zirconium nickel silicide (ZrNi2Si) [P6_3/mmc], (10-10) facet, t_film = 10.2 Å
functional: HSE
calculated bandgap: 0.00 eV

intermetallic Mg2Pt3Pd8 [P-1]
functional: HSE
calculated bandgap: 0.00 eV

Hf3NbCN2(010) surface [Imm2], t_film = 4.5 Å
functional: r2SCAN+SOC
calculated bandgap: 0.00 eV

iron tantalum oxide (FeTa2O6) [C2/m]
functional: sX-LDA
calculated bandgap: 2.44 eV

indium telluride (In3Te) [P4/mmm], (110) facet, t_film = 11.1 Å
functional: HSE03
calculated bandgap: 0.00 eV

Er4Co4BC3 [Fmmm]
functional: GGA-PBEsol
calculated bandgap: 0.00 eV

hafnium zirconium nickel silicide (Hf2ZrNi4Si4) [Immm]
functional: r²SCAN
calculated bandgap: 0.00 eV

Pd3Au3Ag3InSn5 [R3]
functional: r2SCAN+SOC
calculated bandgap: 0.00 eV

intermetallic La3Ni4Ga2(010) surface [C2/m], t_film = 8.4 Å
functional: GGA-PBEsol
calculated bandgap: 0.00 eV

intermetallic MnAl(110) surface [Pm-3m], t_film = 10.3 Å
functional: r²SCAN
calculated bandgap: 0.00 eV

SrCuZn3 [Cmcm], (100) surface, 12.0 Å film
functional: GGA-PBEsol
calculated bandgap: 0.00 eV

strontium silicide (Sr5Si4) [C2/m], (010) facet, t_film = 9.6 Å
functional: r²SCAN
calculated bandgap: 0.00 eV